Calculated properties

With DFT-LDA, we obtain for Ti3TeSe (Cmcm) an average volume per atom of 19.7 Å^3/atom. Calculations on CuHgInS3 (P1, triclinic) with MACE-MPA-0 (machine-learned potential) yield an average volume per atom of 23.6 Å^3/atom. Calculations on Hg6S2SeTe3 (P3m1, trigonal) with PET-OMat-S (machine-learned potential) yield an arithmetic mean of the Voigt and Reuss shear moduli of 13.19 GPa, a modulus of elasticity (Hill average) of 35.46 GPa, an elastic modulus C11 of 60.11 GPa, an elastic modulus C12 of 27.54 GPa, an elastic modulus C13 of 24.74 GPa and an elastic modulus C33 of 67.26 GPa. With GGA-PBEsol, we obtain for GaPd2SrZn (I-4m2, tetragonal) an average volume per atom of 19.6 Å^3/atom. With BEEF-vdW, we obtain for Ba2Ca2GaSn (P-1) an average volume per atom of 38.2 Å^3/atom. With r²SCAN, we obtain for NaAl2S3I (Cm) (-2.25% biaxial strain in the (001) plane) an E_strain of 6.154 meV atom⁻¹ and a mean in-plane stress σ∥ (positive = tensile) of -1.707 GPa. Calculations on CSiW2 (Imm2, orthorhombic) with HSE yield an enthalpy of formation of 0.31 eV/atom. Calculations on Ag2S2Sr (I4_1/amd, tetragonal) with r²SCAN yield an enthalpy of formation of -1.06 eV/atom. With GGA-PBEsol, we obtain for ScTaN2O (Pmc21) an average volume per atom of 11.9 Å^3/atom. With DD-RSH-CAM, we obtain for AlAsO4 (P3_121, trigonal) a theoretical energy gap of 9.41 eV. Calculations on Cd3Hg2MgSe6 (P3m1, trigonal) with DFT-LDA yield a theoretical energy gap of 0.00 eV. With GGA-PBEsol, we obtain for Mg2BeSTe2 (Imm2) a wavenumber of the lowest-lying optical phonon at the Brillouin zone centre (negative if imaginary) of 41.53 cm-1, a ⟨ε∞⟩ of 5.923 and an isotropically averaged refractive index n(λ → ∞) of 2.434. Calculations on YBiV2O8 (I-4m2) with GGA-PBEsol yield an average κL at 300 K of 3.732 W/(m·K), a phonon thermal conductivity κph in the plane normal to c at 300 K of 3.328 W/(m·K), a c-axis component of the lattice thermal conductivity tensor at 300 K of 4.540 W/(m·K) and an average lattice thermal conductivity of the isotopically pure crystal at 300 K of 3.734 W/(m·K). With HSE, we obtain for AgRuZn2 (Fm-3m, cubic) an average volume per atom of 14.3 Å^3/atom. With r²SCAN, we obtain for CuPt3 (I4/mmm, tetragonal) a ρ(300 K) of 23.9 μΩ·cm. Calculations on MoSi5Sn6 (P3m1) with WC (remark: doubtful: it includes the strain energy of another functional's geometry) yield an enthalpy of formation of 0.42 eV/atom. Calculations on Mg5STe4 (I-4, tetragonal) with r²SCAN yield an average volume per atom of 31.2 Å^3/atom. With HSE, we obtain for CoMnNiTl (F-43m, cubic) an average volume per atom of 14.9 Å^3/atom. With PET-OMAD-S (machine-learned potential), we obtain for AlHfRhRu (F-43m, cubic) an arithmetic mean of the Voigt and Reuss shear moduli of 106.2 GPa, a modulus of elasticity (Hill average) of 270.8 GPa, an elastic modulus C11 of 352.3 GPa, an elastic modulus C12 of 124.7 GPa, an elastic modulus C44 of 101.4 GPa and a νH of 0.275. Calculations on Cd4LaY (F-43m, cubic) with HSE (remark: without LO-TO splitting) yield a top zone-centre optical mode of 171 cm-1. With rVV10, we obtain for N4Sc5 (R-3m, rhombohedral) a wavenumber of the lowest-lying optical phonon at the Brillouin zone centre (negative if imaginary) of 93.31 cm-1. Calculations on Mg2NbO3 (C2/m) (on the lattice of Mg2VO3) with PBEsol+DMFT yield a largest long-lived d-shell local moment in the paramagnetic state of 0.119 Bohr magnetons, a maximum short-time (τ = 0) d-shell moment of 1.544 Bohr magnetons and a quasiparticle mass enhancement of 1.165. With r²SCAN, we obtain for Cu2NbNi (P4mm, tetragonal) (cell parameters taken from MoNiCu2) a wavenumber of the lowest-lying optical phonon at the Brillouin zone centre (negative if imaginary) of 141.4 cm-1. With LDA (VWN), we obtain for BaLa2Cd (P4mm) an electronic density of states near the Fermi level (within about 0.2 eV) of 1.386 states/eV per atom.